DFT results

| Formula | Symmetry | System | Method | Refractive index n at 193 nm (below the direct band gap) | Refractive-index anisotropy Δn at 193 nm (when below the direct energy gap) |
|---|---|---|---|---|---|
| Li2CaO2 | P-3m1 | gap: G0W0, wavelength: 193, thickness: 500 | r²SCAN with independent particles and G0W0's gap, at 193 nm | 1.93 | 0.011 |